Computed values

PBEsol (partly with r²SCAN force constants) + T-matrix and Boltzmann transport run on zinc blende SiC, Gd dopant on a C site, 1×10²⁰ cm⁻³ defects in the +3 charge state, Gd displaced from the lattice site on relaxation, without phonon–carrier scattering (remark: the same calculation in r2SCAN missed its lab check on dopants that give free carriers; may not be converged in the phonon mesh; from a small supercell, whose images affect the defect strongly) finished: lattice thermal conductivity at 300 K with defect scattering from the mass difference only = 163 W/(m·K)
HSE06 (partly with r²SCAN force constants) + T-matrix and Boltzmann transport run on bixbyite In2O3 in Ia-3, Si dopant on an In site, In site with S6 symmetry, charge state +1, free-carrier scattering neglected (remark: the same calculation in r2SCAN missed its lab check on dopants that give free carriers; the defect's scattering is probably a little low) finished: lattice contribution to the thermal conductivity at 300 K with 1 × 10¹⁷ defects per cm³ = 12.8 W/(m·K), lattice thermal conductivity at 300 K for a defect concentration of 1 × 10¹⁸ cm⁻³ = 12.7 W/(m·K), κ_L at 300 K with 1 × 10¹⁹ defects/cm³ = 12.6 W/(m·K), k_ph (300 K, defect conc. 1e20 cm⁻³) = 11.8 W/(m·K), κ_L at 300 K with 1 × 10²¹ defects/cm³ = 8.55 W/(m·K)